Simulation summary

DFT (r2SCAN) gives Rb5TcO4F2 (Amm2, orthorhombic) a magnetic moment of 0.00 μ_B/atom.

DFT (r2SCAN) predicts that Y3Pd8Zn (R3m, rhombohedral) has a small-sphere absorption in water over the 400–700 nm range of 16 μm²/μm³ and a small-sphere absorption in water over the 700–1350 nm range of 5.7 μm²/μm³.